Computed values

Formula & Space group & Case & Functional & Result \\
\hline
h-BN & P6$_3$/mmc & H$_\text{i}$–V$_\text{N}$ center, Cs-symmetric defect with net charge 0, using measured cell parameters & r2SCAN meta-GGA & H-B bond distance at the defect site 1.179 angstrom; total magnetic moment (spin contribution) 0 Bohr magnetons \\
diamond cubic Si & Fd-3m & B on Si's site next to interstitial H, charge 0, C3v symmetry & HSE06 at r2SCAN's lattice & H–B bond length at the defect (64-site supercell, single k-point) 1.331 angstrom \\